{"compound": "wurtzite AlN", "space_group": "P63mc", "system": "Fe on Al's site, charge 0, spin 5/2, about C3v symmetry, nucleus: Al with 4 N at 1.89 to 1.90 Å, 4.97 Å from the atom with the most spin", "method": "PBEsol on HSE06 geometries", "quadrupole coupling constant CQ(²⁷Al) [MHz]": 1.75, "local spin population from Voronoi analysis [electrons]": 0.002}
{"compound": "α-Al2O3", "space_group": "R-3c", "system": "C on O's site next to Zr on Al's site, charge 0, spin 1/2, about C1 symmetry, nucleus: Al with 6 O at 1.85 to 1.98 Å, 4.56 Å from the atom with the most spin", "method": "r2SCAN on HSE06 geometries", "quadrupole coupling constant CQ(²⁷Al) [MHz]": 2.05, "local spin population from Voronoi analysis [electrons]": 0.003}